Calculated properties

chalcopyrite-type ZnSnSb₂, +0.75% biaxial strain in the (110) plane; GAM; E_strain: 0.715 meV/atom; mean in-plane stress (negative in compression): 0.517 GPa
V2S5 in P21/m, +1% biaxial strain in the (001) plane; rVV10; E_strain: 1.048 meV/atom; mean in-plane stress (negative in compression): 0.818 GPa
TiGeO₄ in Cmmm, +1.5% uniaxial strain along [001]; BLYP; E_strain: 2.521 meV/atom; uniaxial stress (+ tensile, − compressive): 5.032 GPa
YSc₂InN₄ in I4̄m2, -2.4% biaxial strain in the (001) plane, other dimensions held; MACE-MPA-0 (machine-learned potential); E_strain: 21.52 meV/atom; mean in-plane stress (negative in compression): -11.95 GPa